Simulation summary

Si [Fd-3m, #227], ordered alloy with Mg on 1 of 16 Si sites, neutral Si₁₅Mg supercell, space group F-43m, (111)[11-2] shear, all other stress components relaxed by r2SCAN => distance between the Si-Si neighbours that the load stretches most (at 17.5% shear strain) 2.393 Å, distance between the Si-Si neighbours that the load stretches most (at 21% shear strain) 2.401 Å, distance between the Si-Si neighbours that the load stretches most (at 24.5% shear strain) 2.412 Å, distance between the Si-Si neighbours that the load stretches most (at 28% shear strain) 2.426 Å, distance between the Si-Si neighbours that the load stretches most (at 31.5% shear strain) 2.436 Å, distance between the Si-Si neighbours that the load stretches most (at 35% shear strain) 2.441 Å